First-principles data

## amorphous InGaZnO4 of low density (4.75 g/cm³), O atom (bonded to 4 Zn; 2.94 Å from the defect) at an O vacancy (charge +2; the missing O was bonded to 1 In, 1 Ga and 1 Zn; nearest metals Zn at 2.0 Å, In at 2.3 Å, Ga at 2.9 Å, Zn at 3.2 Å and Ga at 3.3 Å)
LAK on r²SCAN geometries results
remark: such values missed their lab check; a learned potential made the glass
¹⁷O quadrupolar coupling constant C_Q: 2.45 MHz

## lone aluminum adatom on suspended monolayer 1H-WSe$_2$ with one W and three of its coordinating Se atoms missing, cut from the upper surface, at the first-order saddle point of the penetration path
r²SCAN+rVV10 results
vertical displacement from the sheet midplane, upward positive: 2.23 angstrom
QTAIM charge of Al: 0.87 e
Hirshfeld moment on Al: 0.43 μB
total spin magnetic moment: 1 μB
nearest-neighbour Al–W distance: 2.78 angstrom
distortion energy of the sheet: 0.35 eV

## an extra Na atom in amorphous SiO2 of low density, charge 0, mean over cells
HSE06 on r²SCAN geometries results
remark: not checked against measurements; the glass is a bond-switching model; charge or spin leaves the guest in some cells
ΔE‡ for 10 Å migration from the lowest-energy site: 0.30 eV

## Al(dmap)(CH3)2 adsorbed on Al-terminated θ-CuAl2(001), dmap: 1-dimethylamino-2-propoxide
rev-vdW-DF2 results
remark: this method missed its lab check on binding energies
harmonic Gibbs free energy of adsorption at 10 Pa and 200 °C: -0.19 eV
harmonic Gibbs free energy of adsorption at 10 Pa and 300 °C: 0.11 eV
harmonic Gibbs free energy of adsorption at 10 Pa and 400 °C: 0.40 eV

## H$_3$PO$_4$-mediated Ti–O bond scission in the TiO$_2$ model cluster Ti(OH)$_2$F-OTi(OH)$_3$ in water, 3 extra explicit H2O, [etchant] = 1 M, incoming ligand coordinates to the metal first
ωB97M-V/SMD//B3LYP-D4 results
remark: this method missed its lab check; rough, as its top isn't a saddle; the metal has fewer neighbors than in many solids, so may react far more easily than its film; the metal may hold too few waters; ωB97M-V's barriers on metals are below measured ones; forms with a further bridge, which can be much lower, were left out
gas-phase electronic contribution to the activation free energy at 25 °C: 46.7 kJ/mol
continuum solvation correction ΔΔG_solv to the free-energy barrier at 25 °C: 23.8 kJ/mol
ZPE contribution to ΔG‡ at 25 °C: -12.5 kJ/mol
thermal enthalpy component of the free energy barrier at 25 °C: -0.4 kJ/mol
−TΔS contribution to ΔG‡ at 25 °C: -0.6 kJ/mol

## Pd_5 cluster on α-cristobalite SiO$_2$(101) with 4.9 single silanols per nm², energetically preferred flat adsorption geometry
r²SCAN+rVV10 results
remark: may include a change of the surface itself; the flat form isn't level
minimum Pd–Pd distance within the cluster: 2.52 angstrom
minimum distance to surface O atoms: 2.22 angstrom
Bader charge transfer from the cluster to the support (positive when the cluster loses electrons): 0.11 e
net spin magnetization of the cluster by Hirshfeld partitioning: 2.0 μB
binding energy of the cluster to the surface, relative to the free cluster in the same frozen geometry (positive if bound): 2.27 eV

## Pt-Al compound PtAl [P2$_1$3, no. 198], Al self-interstitial, most stable open-site configuration found, dumbbells excluded
PBEsol + dilute-defect thermodynamics with r²SCAN vibrations results
remark: not checked against measurements
log10 of the equilibrium defect concentration per lattice site at 400 °C in the stoichiometric crystal: -34.5
log10 c$_{eq}$ (per lattice site) at 400 °C, Al-rich by 0.2 at.%: -28.3
log10 c$_{eq}$ (per lattice site) at 400 °C, Pt-rich by 0.2 at.%: -38.8

## bare RuAl(110), C atom (in C4H9S; bonded to 2 H, C and S) of reacted BuSH (split into C4H9S (on Ru) and H (on Ru)), coverage 1.00 per nm²
PBEsol ΔSCF on r²SCAN+rVV10 geometries results
remark: not checked against measurements; other products may be lower
core-level C 1s binding-energy shift (relative to C bonded to 2 H, C and S in gaseous BuSH, after adding the adsorbate-free surface's work function): -2.01 eV

## cubic diamond (C), substitutional Pd, defect conc. 1E20/cm3, q = -1, 3 unpaired e⁻, excl. free-carrier scattering
PBEsol (partly with r²SCAN force constants) + T-matrix and Boltzmann transport results
remark: the same calculation in r2SCAN missed its lab check on dopants that give free carriers; leaves out scattering by the defect's spin or reorientation; from a small supercell, whose images affect the defect strongly
lattice thermal conductivity at room temperature with defect scattering from the mass difference only: 541 W/mK
lattice thermal conductivity at room temperature with defect scattering from force-constant changes only: 854 W/mK

## an isolated pair of neutral Cl and Mn atoms, lowest electronic state found, the interaction energy over the bare nuclei's repulsion
scalar-relativistic r²SCAN results
remark: not checked against measurements
V(r)/[Z₁Z₂e²/(4πε₀r)] at a separation of 1.8 Å: -0.000634
V(r)/[Z₁Z₂e²/(4πε₀r)] at a separation of 2 Å: -0.00122

## the gas-phase dissociation MoO2HCl⁺ (rearranged) → MoO2H⁺ (rearranged) + Cl
ωB97M-V//ωB97X-D3(BJ) results
remark: not checked against measurements; unsure, as CCSD(T) disagrees
ΔE of dissociation at 0 K: 3.48 eV

## amorphous In-Zn oxide (In:Zn = 1:2), In atom (neighbours O at 2.08, 2.09, 2.11, 2.17 and 2.20 Å; nearest metal Zn at 3.05 Å; 4.82 Å from the defect) at an O vacancy (charge +1; the missing O was bonded to 2 In and 2 Zn; nearest metals In at 2.0 Å, Zn at 2.3 Å, Zn at 2.5 Å, In at 2.7 Å and Zn at 3.2 Å)
r²SCAN results
remark: a learned potential made the glass; it may ionize in a larger cell; this form is never the stable one in HSE06
s-orbital spin population in the atom's PAW sphere: 0.002 electrons
α minus β p-electron population in the atom's PAW sphere: 0.001 electrons
d spin density integrated over the atom's PAW sphere: 0.001 electrons

## the reaction C2* → 2 C* on Si-terminated hexagonal MoSi2(10-11)
harmonic transition-state theory on rev-vdW-DF2 results
remark: this method missed its lab check on barriers; the surface itself rearranges; a lower path, on which other bonds change too, may exist
log10 k$_{fwd}$ (s⁻¹) at 200 °C: -8.7
log10 k$_{fwd}$ (s⁻¹) at 300 °C: -4.7
log10 k$_{fwd}$ (s⁻¹) at 400 °C: -2.0
common logarithm of the rate constant of the back reaction in s⁻¹ per site, at 300 °C and unit coverages: -10.1

## AlH$_2$* dissociation to AlH* + H* on the RhAl(110) surface exposing both Al and Rh
rev-vdW-DF2 results
remark: this method missed its lab check
forward activation barrier from the adsorbed reactant: 0.04 eV

## H$_2$S on fluorinated monoclinic HfO$_2$($\bar{1}$11) with 18.3 F/nm², not dissociated, surface concentration 0.76E14 cm-2
r²SCAN+rVV10 results
remark: the surface is metastable, as it has a lower form; a bond of the surface opens
Q$_{Bader}$(adsorbate), net: 0.13 e
change in vacuum level on adsorption: -0.27 eV

## fluorinated β-Ga2O3(010), with 2.9 terminal F and 8.7 bridging F per nm², surface Ga atom (bonded to 5 O and F; 2.9 Å below the surface's top heavy atom; one of 4 alike)
PBEsol ΔSCF on r²SCAN+rVV10 geometries results
remark: its lab check passed, but had no case like this; the surface is metastable, as it has a lower form; its calibration, in a metal, may not carry over
Ga 2p3/2 BE (vs. E$_{vac}$, one-point calibration to experiment): 1124.40 eV

## single boron solute atom on a substitutional site 2.1 Å below the (110) surface of molybdenum
rev-vdW-DF2 results
remark: this method missed its lab check on pure metals
formation energy of substitutional B at the Mo site relative to BH$_3$(g) − 3/2 H$_2$(g) and Mo(s): 0.69 eV
solute segregation energy (zero at the corresponding site 4.4 Å deep, negative where this site is more stable): -0.09 eV

## wurtzite GaN [P6$_3$mc, no. 186], Mn-on-Ga substitution, overall spin moment 4 μB when the defect charge is 0, 5 μB when it is -1
HSE06 + one-dimensional multiphonon theory results
remark: from an extrapolated curve; other routes probably dominate; such values missed their lab check badly, and real capture can be far faster
direct multiphonon hole capture cross-section at room temperature, charge state -1: 5.1e-19 cm²
direct multiphonon hole capture cross-section at 150 K, charge state -1: 4.7e-19 cm²
direct multiphonon hole capture cross-section at 450 K, charge state -1: 9.4e-19 cm²
hole trapping coefficient at room temperature via direct multiphonon emission, trap charge state -1 prior to capture: 5.1e-12 cm³/s
local Arrhenius activation energy of the cross-section for capturing a hole at charge -1, near 300 K: 0.03 eV

## gas-phase reaction SiCl3(CH2CH2CH3) + SiF(OSiH3)3 → SiFCl2(CH2CH2CH3) + SiCl(OSiH3)3, second reactant: a molecular model of a fluoride; surface modeled: silica
r²SCAN-D4//ωB97X-D3(BJ) results
remark: not checked against measurements
activation enthalpy at 298 K relative to the separated reactants on the singlet surface: 161.4 kJ/mol

## vitreous GeO$_2$, reaction Ge-O + H2 → Ge-H + H-O of one molecule with one Ge-O bond, for cleavage of one 1.77 Å bond selected for a low transition-state energy, where the attacked Ge has 4 O neighbors and the departing O has 2 Ge neighbors, with an Ge–O–Ge angle of 116°
r²SCAN+rVV10 results
remark: this method missed its lab check on reaction energies; a learned potential made the glass; reducing the cations instead may be far more favourable
Gibbs free energy of reaction at 25 °C with each gas at 1 bar: 0.36 eV
Gibbs free energy of reaction at 400 °C with each gas at 1 bar: 0.80 eV
Gibbs free energy of reaction at 900 °C with each gas at 1 bar: 1.38 eV

## adlayer of RuCp on Ru(10-15), cell cross-section 1.69 nm^2
rev-vdW-DF2 results
remark: not checked against measurements
average formation energy per adsorbate at a coverage of 4.1 nm⁻², relative to bulk Ru and gas-phase CH$_4$ and H$_2$: 4.66 eV

## gaseous HfCl3(NHtBu)⁺, doublet, cation of: (tert-butylamido)trichlorohafnium
ωB97X-D3(BJ) results
zero point energy (ZPE): 3.840 eV

## gas-phase dissociative ionization e⁻ + iPrNH2 → iPr⁺ + NH2 + 2 e⁻, parent molecule: isopropylamine
r²SCAN-D4//ωB97X-D3(BJ) results
thermodynamic threshold energy at 0 K: 10.64 eV

## CH$_2$C(O)CHC(CH$_2$)O* fragmentation step giving CH$_2$C(CH)O* + CH$_2$CO* on an Ni(111) slab
harmonic transition-state theory on r²SCAN+rVV10//rev-vdW-DF2 results
remark: the same calculation in rev-vdW-DF2 missed its lab check on barriers
log10 k$_{fwd}$ (s⁻¹) at 200 °C: 1.2
log10 k$_{fwd}$ (s⁻¹) at 300 °C: 3.4
log10 k$_{fwd}$ (s⁻¹) at 400 °C: 5.0
common logarithm of the rate constant of the back reaction in s⁻¹ per site, at 300 °C and unit coverages: 10.7

## bare tetragonal SrTiO3(001), TiO2-ended, surface O atom (bonded to 2 Ti and 2 Sr; level with the surface's top heavy atom; one of 16 alike)
HSE06 ΔSCF on r²SCAN+rVV10 geometries results
remark: its lab check passed, but had no case like this; the real surface's full reconstruction is left out
O 1s BE (vs. E$_{vac}$, one-point calibration to experiment): 533.81 eV
oxygen 1s core-electron binding energy shift (ΔCEBE) from the same level in the substrate: -0.29 eV

## bare TiN(100), reaction RuCp2 → C10H9Ru* + H* (by C-H scission, on the surface's metal atoms; RuCp2 = bis(cyclopentadienyl)ruthenium) at a full inhibitor layer of trimethoxy(propyl)silane (bound by Si(nPr)(OMe)3 → SiC5H13O2* + CH3O*; 1.7 per nm²), 1.78 nm² cell, gas at 10 Pa
transition-state theory on r²SCAN+rVV10 results
remark: not checked against measurements; no saddle was found; the products lie above the transition state; with estimated vibrations
log10 of the reaction probability at 250 °C: -19.7

## regular Si-N bond near the interface of Si3N4 on Si(001), 0.5 Å into the Si from interface 1, total charge 0, reaction: Si-N + H2 → Si-H + H-N
r²SCAN+rVV10 + transition-state theory with a kT/h prefactor results
remark: one path at one site in one model; not checked against measurements
log10(k$_{forward}$ [s⁻¹]), ZPE included, at 125 °C: -5.6
log10(k$_{forward}$ [s⁻¹]), ZPE included, at 400 °C: 2.2
zero-point-corrected log10 of the reverse reaction rate in s⁻¹ at 125 °C: -3.8
zero-point-corrected log10 of the reverse reaction rate in s⁻¹ at 400 °C: 3.2

## clean Si(001)-2×1, strained by −3.0% in its plane, with its top layer of Sb, reaction 2 Sb (top layer) → Sb2(g) + a dimer vacancy (desorption of a group V dimer) at the two atoms of one dimer (bare Sb and bare Sb), periodic surface cell, 2.22 nm²
transition-state theory on r²SCAN+rVV10 results
remark: not checked against measurements; for the first to leave a perfect terrace; the products lie above the transition state
log10(k/s⁻¹) at 400 °C: -7.4
log10(k/s⁻¹) at 600 °C: -2.3
log10(k/s⁻¹) at 800 °C: 1.0
log10(k/s⁻¹) at 1000 °C: 3.2

## wurtzite AlN, H-on-N substitution, direction-averaged, neutral vacancy-interstitial-type complex with hydrogen off-center, concentration 1x10^20 cm^-3
HSE06 (partly with r²SCAN force constants) + T-matrix and Boltzmann transport results
remark: the same calculation in r2SCAN missed its lab check
phonon thermal conductivity at room temperature with mean free paths limited to 20 nm by boundary scattering: 27.7 W/mK
phonon thermal conductivity at room temperature with mean free paths limited to 100 nm by boundary scattering: 53.7 W/mK
phonon thermal conductivity at room temperature with mean free paths limited to 1000 nm by boundary scattering: 83.0 W/mK

## the gas-phase reaction SnCl2(OiPr)2 → SnCl2(OiPr) + OiPr
PBE0-D3(BJ) results
Sn-O bond length to the leaving ligand in the reactant: 1.930 angstrom
sum of Wiberg-Mayer bond orders to the leaving ligand: 0.78
inverse compliance constant of the breaking bond: 353 N/m
Bader fragment charge of the leaving ligand before dissociation: -0.57 e
bond snapping energy (electronic, unrelaxed fragments): 317 kJ/mol

## diamond cubic Si [Fd$\bar{3}$m, no. 227], Ga–Sn defect pair ($\mathrm{Ga_{Si}}$–$\mathrm{Sn_{Si}}$), charge 0, spin 1/2, about C3v symmetry, nucleus: Si with 4 Si at 2.35 to 2.36 Å, 3.87 Å from the atom with the most spin, mean of 3 alike
HSE results
remark: probably depends on the cell's size; the isotropic part lacks core polarization
²⁹Si HFC A$_{xx}$ (principal value of smallest magnitude): -1.89 MHz
²⁹Si A-tensor principal component of second-largest magnitude: -2.26 MHz
²⁹Si principal hyperfine coupling constant of largest magnitude: -14.6 MHz

## a-In–Ga–Zn–O with cation ratio In:Ga:Zn = 2:1:1, H atom (of a hydroxyl; nearest O at 0.991 and 1.77 Å; its O has Zn at 1.92 Å (which has 4 O), In at 2.28 Å (6 O), In at 2.33 Å (5 O)) at interstitial H (charge -1; as a hydroxyl; nearest metals Zn at 2.4 Å, Zn at 2.5 Å, In at 2.6 Å, In at 2.8 Å and In at 3.0 Å)
r²SCAN results
remark: such values missed their lab check, which had only other elements; a learned potential made the glass; metals trap two of the electrons, and in HSE06 such forms are almost never as stable as charge +1
C_Q(²H): 0.215 MHz
asymmetry parameter of the nuclear quadrupole interaction: 0.04